Calculated properties

We ran PBE0-D3(BJ)//ωB97X-D3(BJ) on gaseous Ni(acac)⁺ (triplet, cation of: (acetylacetonato)nickel) (remark: the singlet is spin-contaminated, so the true gap may differ much) and found that its singlet energy relative to the triplet (without ZPE) is 0.16 eV. We ran ωB97M-V//ωB97X-D3(BJ) on gaseous ZrHCl2⁻ (triplet, anion of: dichlorohydridozirconium) (remark: the singlet is spin-contaminated, so the true gap may differ much; a ground state's spin is unsure) and found that its singlet energy relative to the triplet (without ZPE) is 0.08 eV. When gaseous Mn(MeCp)(CO)2 (name: dicarbonyl(methylcyclopentadienyl)manganese) is calculated with PBE0-D3(BJ)//ωB97X-D3(BJ) (remark: a ground state's spin is unsure), the singlet energy relative to the triplet (without ZPE) is 0.29 eV. We ran r²SCAN-D4//ωB97X-D3(BJ) on gaseous MoCl(CO)2⁻ (triplet, anion of: dicarbonylchloromolybdenum) (remark: the singlet is spin-contaminated, so the true gap may differ much) and found that its singlet energy relative to the triplet (without ZPE) is 0.12 eV. We ran PBE0-D3(BJ)//ωB97X-D3(BJ) on gaseous Nb(NH2)2⁻ (triplet, anion of: diamidoniobium) (remark: the singlet is spin-contaminated, so the true gap is probably about twice this) and found that its singlet energy relative to the triplet (without ZPE) is 0.29 eV. When gaseous TiF⁺ (triplet, cation of: titanium monofluoride) is calculated with B2GP-PLYP-D3(BJ)//ωB97X-D3(BJ) (remark: the singlet is spin-contaminated, so the true gap is probably about twice this), the singlet energy relative to the triplet (without ZPE) is 0.41 eV. When gaseous RuO(OH)2 (name: dihydroxooxoruthenium) is calculated with r²SCAN-D4//ωB97X-D3(BJ) (remark: the singlet is spin-contaminated, so the true gap may differ much; a ground state's spin is unsure), the singlet energy relative to the triplet (without ZPE) is 0.05 eV. When gaseous AuS⁺ (triplet, cation of: gold monosulfide) is calculated with B2GP-PLYP-D3(BJ)//ωB97X-D3(BJ) (remark: the singlet is spin-contaminated, so the true gap is probably about twice this), the singlet energy relative to the triplet (without ZPE) is 0.41 eV. When gaseous WBr4 (name: tungsten tetrabromide) is calculated with ωB97M-V//ωB97X-D3(BJ) (remark: the singlet is spin-contaminated, so the true gap is probably about twice this), the singlet energy relative to the triplet (without ZPE) is 0.31 eV. When gaseous Ni(OH)(acac) (name: (acetylacetonato)(hydroxo)nickel) is calculated with B2GP-PLYP-D3(BJ)//ωB97X-D3(BJ) (remark: the singlet is spin-contaminated, so the true gap may differ much), the singlet energy relative to the triplet (without ZPE) is 0.50 eV. When gaseous MoCl2Br2 (name: dibromodichloromolybdenum) is calculated with PBE0-D3(BJ)//ωB97X-D3(BJ) (remark: the singlet is spin-contaminated, so the true gap is probably about twice this), the singlet energy relative to the triplet (without ZPE) is 0.35 eV. When gaseous FeH(CO)3⁻ (triplet, anion of: tricarbonylhydridoiron) is calculated with ωB97M-V//ωB97X-D3(BJ) (remark: the singlet is spin-contaminated, so the true gap may differ much; a ground state's spin is unsure), the singlet energy relative to the triplet (without ZPE) is 0.29 eV. When gaseous WFCl2⁺ (triplet, cation of: dichlorofluorotungsten) is calculated with ωB97M-V//ωB97X-D3(BJ) (remark: the singlet is spin-contaminated, so the true gap may differ much; a ground state's spin is unsure), the singlet energy relative to the triplet (without ZPE) is 0.02 eV. When gaseous AuCl2⁺ (triplet, cation of: gold dichloride) is calculated with ωB97M-V//ωB97X-D3(BJ) (remark: the singlet is spin-contaminated, so the true gap is probably about twice this; a ground state's spin is unsure), the singlet energy relative to the triplet (without ZPE) is 0.06 eV. When gaseous OsCl3⁺ (triplet, cation of: osmium trichloride) is calculated with PBE0-D3(BJ)//ωB97X-D3(BJ) (remark: the singlet is spin-contaminated, so the true gap is probably about twice this), the singlet energy relative to the triplet (without ZPE) is 0.33 eV. When gaseous Ta(NtBu)⁻ (triplet, anion of: (tert-butylimido)tantalum) is calculated with r²SCAN-D4//ωB97X-D3(BJ) (remark: the singlet is spin-contaminated, so the true gap is probably about twice this), the singlet energy relative to the triplet (without ZPE) is 0.12 eV.